Simulation summary

In-Zn-O in the amorphous phase (In:Zn at. ratio 1:3), Zn atom (bonded to 4 O; 3.55 Å from the defect) at interstitial H (charge -1; as a hydroxyl; nearest metals Zn at 2.3 Å, Zn at 2.4 Å, Zn at 2.4 Å, In at 2.7 Å and Zn at 2.8 Å)
functional: LAK on r²SCAN geometries
remark: such values missed their lab check; a learned potential made the glass; it may ionize in a larger cell; metals trap two of the electrons, and in HSE06 such forms are almost never as stable as charge +1; includes a lasting rearrangement of the glass
⁶⁷Zn quadrupole coupling C_Q (eQV_zz/h): -22.1 MHz